First-principles data

compound; symmetry; case; theory; net spin moment of the cell [μB]; largest spin moment on one atom [μB]
fluorite calcium fluoride; -; neutral Ca vacancy, 24-atom supercell; PW91; 2; 0.177
WMoS2Se2; P-6m2; neutral Mo-on-S antisite, 24-atom cell; DFT-PBE; 2; 2.151